Calculated properties

Crystal; Space group; System; lab value; Method; Theoretical lowest direct bandgap [eV]
S3 Se1 Sn2; Cm; ultrathin sheet, 2-layer slab; -; LDA; 0.906
4H-SnS2; P63mc; sheet, 2 layers; bulk SnS2 (CdI2 type (C6), P-3m1): smallest direct gap 2.88 eV (direct transition, optical absorption); HSE06@PBE; 2.483
wurtzite gallium nitride; P63mc; -; band gap 3.39 eV (2H, 300 K); optB86b-vdW; 1.939
W2MoS5Se; Cm; sheet, 2 layers; -; PBE+D3(BJ); 1.456